First-principles data

## isolated Ru adatom on Ru(0001) with in-surface Pt at a concentration of 1/4 ML
RPBE results
remark: the same calculation in r2SCAN+rVV10 missed its lab check on metal adatoms; the added element's arrangement is assumed
Ead, free-atom reference (negative for exothermic adsorption): -4.755 eV

## clean TiN(100), recoil ejection of N from the surface, kick 50° from the outward normal at a random open azimuth to the N atom, which has 5 N-Ti bonds to the surface and is outermost, 0.71 nm² cell at 0 K, one trajectory after a recoil of 12.61 eV
r²SCAN molecular dynamics results
maximum restoring force on the N atom: 3.32 eV/Å
height of the N atom above its initial position when the force peaks: 1.77 Å
emission angle with respect to the normal at the moment the nitrogen escapes the surface: 61 deg
in-plane kinetic energy of N on leaving the surface: 1.90 eV
E_kin of the slab at the instant the ejected N clears the surface: 0.80 eV
maximum displacement magnitude among slab atoms when the N recoil has just cleared the surface: 0.43 Å